DFT results

Task: estimate the DFT-r2SCAN result for an O atom (bonded to 1 In and 2 Ga; 3.97 Å from the defect) at an O vacancy (charge 0; the missing O was bonded to 1 In and 2 Ga; nearest metals In at 1.4 Å, Ga at 1.8 Å, Ga at 2.3 Å, In at 3.5 Å and In at 3.5 Å) in a-In–Ga–Zn–O with cation ratio In:Ga:Zn = 3:1:1 (remark: not checked against measurements; a learned potential made the glass; it may ionize in a larger cell; with the core hole its sign may differ).
Answer: initial-state ΔBE(O 1s) vs. the O mean in the defect-free film -0.28 eV and change in the atom's initial-state O 1s binding energy on introducing the defect 0.27 eV

Task: estimate the r2SCAN+rVV10 result for the band of the rock of CH3 bonded to Si (mixed with the antisymmetric Si-C stretch of CH3 bonded to Si; motion of the slab's own bonds; the 3rd highest in wavenumber of 3 such; 2 modes per cell) at the reacting site after the step N-H* + SiMe3(NMe2) → N-SiMe3* + HNMe2 on β-Si3N4(10-10) with 4.5 NH2 and 4.5 NH per nm² (1.3 nm² cell) (remark: the product may have lower forms; less sure, as it couples to atoms that were held).
Answer: contribution of the assigned motion to the band 46 %

Task: estimate the BEEF-vdW on rev-vdW-DF2 geometries result for an ordered monolayer of the carboxylic acid C12H25NO2 (R-COOH → RCOO* + H*, R = 11-aminoundecyl, H* on a surface anion) on clean (0001) facet of α-phase Al2O3 (remark: this kind of calculation missed its lab check).
Answer: surface density that minimises the energy per adsorbed molecule (2.56, 3.41 and 5.11 compared) 3.41 molecules/nm²

Task: estimate the DFT-r2SCAN result for an O atom (bonded to 2 Ga and 1 Zn at 1.84 to 1.99 Å) (the lower in coupling of 2 such) in amorphous gallium-zinc oxide (1:1 Ga:Zn) (pristine, quenched model 6) (remark: such values missed their lab check; a learned potential made the glass).
Answer: ¹⁷O quadrupole coupling constant (C_Q) 5.08 MHz and quadrupole asymmetry parameter η 0.73